{"compound": "monoclinic gallium oxide", "system": "complex of Fe incorporated on the Ga sublattice and In incorporated on the Ga sublattice, charge 0, spin 5/2, on the Ga site with 6 O at a mean 2.00 Å and the Ga site with 6 O at a mean 2.00 Å, about C1 symmetry, nucleus: Ga with 4 O at 1.82 to 1.85 Å, 3.35 Å from the atom with the most spin", "method": "PBEsol on HSE06 geometries", "remark": "the isotropic part lacks core polarization", "isotropic hyperfine parameter a(⁶⁹Ga) [MHz]": 12.1, "axial hyperfine coupling constant b of ⁶⁹Ga (with A∥ = a + 2b) [MHz]": 1.09}
{"compound": "slab model of the monoclinic HfO2 (-111) surface (P21/c, free-standing, 6 cation layers)", "system": "no surface passivation, La incorporated on Hf sites of the second cation layer from the top, 2 per 44 Å² cell along with 1 oxygen vacancy", "method": "r2SCAN+rVV10", "remark": "not checked against measurements; includes a move of the O vacancy to the surface; the k-mesh can miss a band edge", "ionisation potential of the dopant-side surface [eV]": 6.85, "EEA at the face opposite the dopant side [eV]": 2.58, "computed bandgap energy (counting any surface states) [eV]": 4.25}